{"formula": "NiV2F12", "sg": "No. 2", "case": "neutral Vac(F) (site 3 of 6), 45-atom cell", "xc": "HSE", "calculated E_LUMO − E_HOMO [eV]": 2.197, "net magnetic moment of the simulation cell (spin only) [μ_B]": 7, "maximum atom-resolved spin moment [μ_B]": 1.794}
{"formula": "Zr2WTiTe8", "sg": "C2/m", "case": "sheet, 1 layer", "xc": "DFT-LDA", "remark": "doubtful: it includes the strain energy of another functional's geometry", "enthalpy of formation [eV atom⁻¹]": -0.44}
{"formula": "orthorhombic CsH2AsO4", "case": "Cl(O) (site 1 of 2), 1 in 16", "xc": "M06-SX", "remark": "doubtful", "calculated widest band gap in the vicinity of the Fermi level [eV]": 2.168}
{"formula": "CdSnZn2Te4", "sg": "C2/m", "case": "(100) surface, 13.7 Å film", "xc": "GGA-PBEsol", "electronic density of states near the Fermi level (within about 0.2 eV) [states/eV per atom]": 0.164}
{"formula": "Cr3GaN", "sg": "No. 166", "xc": "HISS", "electronic density of states near the Fermi level (within about 0.4 eV) [states/eV per atom]": 0.521}
{"formula": "cinnabar-type HgSe", "sg": "P3221", "case": "C substituting for Se, 1 in 12", "xc": "HSE06+D3(BJ)", "remark": "doubtful: it includes the strain energy of another functional's geometry", "substitutional energy [eV]": 6.40}
{"formula": "Ag5Al7", "sg": "Pm", "xc": "r2SCAN+rVV10+SOC", "electronic density of states near the Fermi level (within about 0.4 eV) [states/eV per atom]": 0.257}
{"formula": "MnHgTe2(11-20) surface", "sg": "No. 166", "case": "7.6 Å film", "xc": "r²SCAN", "remark": "doubtful: it includes the strain energy of another functional's geometry", "E_surf [J/m2]": 0.35}